{"formula": "H2O/LiF(001) (ε = +2%)", "xc": "PBE-D3", "distance from the adsorption site [Å]": 2.15, "change in the vacuum level [eV]": 0.078}